Q: What does DFT (r2SCAN) give for YTi2Fe9 (R-3m)?
A: The elastic constant C$_{11}$ is 257 GPa, the elastic constant C$_{12}$ is 77.7 GPa, the elastic constant C$_{13}$ is 79.6 GPa, the elastic constant C$_{33}$ is 279 GPa, the elastic constant C$_{44}$ is 77.5 GPa and the elastic constant C$_{14}$ is 10.6 GPa.

Q: What does DFT (r2SCAN) give for F$_6$KSe (R$\bar{3}$m)?
A: The largest spin magnetic moment in an atom-centered sphere is 0.16 μB.

Task: estimate the r²SCAN+rVV10 shifted to the HSE06 gap result for Br$_8$NOs$_2$ (P$\bar{1}$).
Answer: refractive index n (λ → ∞) 3.58, clamped-ion dielectric permittivity ε(∞) 12.8, 589 nm refractive index 1.73, long-wavelength birefringence 0.775, 589 nm birefringence 1.178 and energy at which direct absorption first reaches 1 per micrometre 0.79 eV

Q: What does DFT (r2SCAN) give for AuGaNb (P2$_1$/m)?
A: The reflectance at a wavelength of 450 nm is 51 %, the reflectance at a wavelength of 550 nm is 53 %, the reflectance at a wavelength of 633 nm is 54 % and the reflectance at a wavelength of 650 nm is 54 %.

Task: estimate the DFT (r2SCAN) result for CrTa$_3$ (P4/mmm).
Answer: K$_0$ 201 GPa

Q: What does r²SCAN+rVV10 give for AuF$_6$Zr (P$\bar{1}$)?
A: The site-averaged Au spin moment (incl. induced contributions) is 1 μB.

Q: What does r²SCAN shifted to the HSE06 gap give for In$_{10}$Pb$_6$S$_{21}$ (C2/m)?
A: The refractive index n (λ → ∞) is 2.97, the clamped-ion dielectric permittivity ε(∞) is 8.84, the 589 nm refractive index is 3.37, the long-wavelength birefringence is 0.007, the 589 nm birefringence is 0.155 and the energy at which direct absorption first reaches 1 per micrometre is 1.93 eV.

Task: estimate the DFT (r2SCAN) result for CsRbTcO4 (P21/m).
Answer: electron effective mass m$_n$* (density of states) 20 m0, N$_C$ (300 K) 2.2e+21 cm^-3, ΔE to next CB (same spin) 0.02 eV, m*$_{DOS}$,h 18 m0, N$_V$ (300 K) 2e+21 cm^-3 and spacing between the uppermost valence band and the next one of like spin 0.00 eV

Task: estimate the r²SCAN+rVV10 result for C$_{18}$H$_{18}$GeSn (P$\bar{1}$).
Answer: number of 5s electrons per tin atom in filled states 1.1, barycentre of the filled part of the Sn 5s band referenced to the valence band edge E$_v$ -6.33 eV, number of 5p electrons per tin atom in filled states 2.1, barycentre of the filled part of the Sn 5p band referenced to the valence band edge E$_v$ -2.10 eV, number of 4s electrons per germanium atom in filled states 1.2 and barycentre of the filled part of the Ge 4s band referenced to the valence band edge E$_v$ -8.31 eV

Q: What does r²SCAN+rVV10 give for Ni$_2$S$_3$Ti (P2$_1$/m)?
A: The d$_{NN}$(Ni–S) is 2.19 Å and the d$_{NN}$(Ti–S) is 2.31 Å.

Task: estimate the DFT (r2SCAN) result for LaPt$_9$Y$_2$ (R$\bar{3}$m).
Answer: number of 5d electrons per lanthanum atom in filled states 2.1, centroid of the occupied La 5d PDOS (E$_F$ = 0) -3.20 eV, number of 4f electrons per lanthanum atom in filled states 0.2, centroid of the occupied La 4f PDOS (E$_F$ = 0) -2.26 eV, number of 4d electrons per yttrium atom in filled states 2.0 and centroid of the occupied Y 4d PDOS (E$_F$ = 0) -3.31 eV

Task: estimate the DFT (r2SCAN) result for BaLa$_2$N$_6$Ta$_2$ (I4/mmm).
Answer: reflectance at a wavelength of 450 nm 28 %, reflectance at a wavelength of 550 nm 28 %, reflectance at a wavelength of 633 nm 27 % and reflectance at a wavelength of 650 nm 27 %